According to r²SCAN+rVV10, TiSi$_{2}$(010) [Cmcm]/cubic BAs(110) has a shortest distance across of 2.17 Å and an interface dipole of -0.848 eV.
At the r²SCAN+rVV10 level, rhombohedral Sb(0001)/cubic SrCl$_{2}$(111) shows a shortest distance across of 3.60 Å and an interface dipole of 0.0151 eV.
According to r²SCAN+rVV10, trigonal Sc$_{2}$C(10$\bar{1}$0)/cubic CaO(100), fit 2 has a shortest distance across of 2.06 Å and an interface dipole of 2.03 eV.
At the r²SCAN+rVV10 level, Pm-3m BaMoO3(100) on Fm-3m CaS(100) shows a shortest distance across of 2.46 Å and an interface dipole of -0.0599 eV.
At the r²SCAN+rVV10 level, fcc Au(100)/orthorhombic KO(010) shows a shortest distance across of 3.05 Å and an interface dipole of 2.63 eV.
According to r²SCAN+rVV10, hexagonal Nb$_{2}$AlC(0001)/hexagonal GaN(10$\bar{1}$0) has a shortest distance across of 2.09 Å and an interface dipole of 0.416 eV.
At the r²SCAN+rVV10 level, bcc Li(110)/hexagonal AlN(11$\bar{2}$0), fit 2 shows a shortest distance across of 1.92 Å and an interface dipole of -0.423 eV.
According to r²SCAN+rVV10, Fm-3m Pt(111) on P63mc CdS(0001)A has a shortest distance across of 2.23 Å and an interface dipole of 0.139 eV.
According to r²SCAN+rVV10, tetragonal TaAs(001)/cubic BAs(100) has a shortest distance across of 2.45 Å.
At the r²SCAN+rVV10 level, rock-salt LiF(100)/orthorhombic SrBi$_{2}$Ta$_{2}$O$_{9}$(100) shows a shortest distance across of 1.97 Å.
According to r²SCAN+rVV10, hexagonal Ho(0001)/hexagonal GaN(0001)B, fit 3 has a shortest distance across of 2.19 Å.
At the r²SCAN+rVV10 level, tetragonal WSi$_{2}$(001)/cubic SrS(100) shows a shortest distance across of 2.35 Å and an interface dipole of 1.81 eV.